Computed values

* Sr2Ca2Bi2S in I4/mmm, #139: DFT (LDA) (remark: without LO-TO splitting) highest-frequency Γ mode without LO–TO splitting 413 cm⁻¹